r²SCAN gives ordered Ge0.75Si0.25O2 [P3221] (remark: signs depend on the cell's orientation) a Pockels coefficient r11 of 0.82 pm/V and a Pockels coefficient r41 of -0.15 pm/V. r²SCAN predicts that BaLaAlO4 [P212121] has a formation enthalpy of -3.4 eV atom⁻¹.